Task: estimate the PET-OMAD-S (machine-learned potential) result for MgMoCu2 (P4/mmm).
Answer: bulk modulus 134 GPa

Q: What does vdW-DF2 give for Be2CuAlTe4 (I-42m) (at 4.5 GPa)?
A: The computed band gap is 1.55 eV.